Simulation summary

Calculations on Co_Al at the Σ5 (210)[001] STGB in L1₂ Al₃Sc (area per solute atom of 1.12 nm²) with RPBE (remark: not checked against measurements) yield a segregation energy from a substitutional site in bulk Al3Sc (negative if bound) (most stable site) of -0.95 eV.

With r2SCAN, we obtain for an O atom (bonded to 2 In and 2 Zn; 3.57 Å from the defect) at an O vacancy (charge +2; the missing O was bonded to 1 In and 4 Zn; nearest metals Zn at 2.0 Å, Zn at 2.0 Å, In at 2.3 Å, Zn at 2.8 Å and Zn at 2.9 Å) in amorphous In-Zn mixed oxide with a molar In-to-Zn ratio of 1:3 (remark: not checked against measurements; a learned potential made the glass; without the cell's charged background, about 0.2 eV higher per unit of positive charge; with the core hole its sign may differ) an initial-state O 1s binding-energy shift (relative to its element's mean in the defect-free film) of 0.19 eV and an initial-state O 1s binding-energy shift (relative to the same atom without the defect) of 0.04 eV.

With PBE0-D3(BJ), we obtain for the gas-phase reaction SiH3N(CH3)2 → HN(CH3)2 + SiH2 (remark: not checked against measurements) a reaction enthalpy at 298 K of 280.6 kJ/mol and a reaction entropy at 298 K and 1 bar of 152 J/(mol K).

With DD-r2SCAN, we obtain for an interstitial nitrogen atom in baddeleyite-type HfO₂ (spin state with total moment 0 μB for defect charge -1 and 1 μB for defect charge -2) (remark: a lower electronic state was found; one charge is never the lowest (negative U); one vibration describes it poorly; the host also self-traps holes; such barriers missed their lab check, and real ones can be far lower) a classical capture barrier from the configuration-coordinate curves (hole capture at charge -2) of 0.83 eV.